Interstitial H (H_i) in monoclinic HfO2 in P21/c, no. 14 (net spin 1 μB at charge 0 and 0 μB at charge -1) was studied in HISS + one-dimensional multiphonon theory with HSE06 coupling (remark: one charge is never the lowest (negative U); one vibration describes it poorly; the host also self-traps holes; other routes probably dominate; near or past the s-wave limit, so it only shows fast capture; depends on where the coupling is taken; such values missed their lab check badly, and real capture can be far faster), where its direct multiphonon capture cross-section at 300 K (hole capture at charge -1) equals 5.8e-18 cm².